Computed values

DFT (PBEsol) predicts that Ti segregated at the Σ5 (210)[001] symmetric tilt grain boundary in bcc Mo (1 solute atom per 0.89 nm²) (remark: the same calculation in r2SCAN missed its lab check) has an E_seg at the most favorable segregation site, relative to a substitutional site in bulk Mo (negative if bound) of 0.06 eV.